* C (carbon), two-dimensional crystal, +4% in-plane uniaxial strain perpendicular to the shortest lattice vector, other dimensions fixed: GFN1-xTB (tight binding) (remark: without LO-TO splitting) highest zone-center phonon frequency 1419 cm⁻¹
* HfSnPb2S6 in #38, at the lattice parameters of Pb2SnTiS6: GGA-PBEsol (remark: doubtful) hole mass (harmonic mean over directions) 1.622 m_e